DFT results

1. MgTiN2 (space group No. 166): r²SCANh formation energy -1.6 eV per atom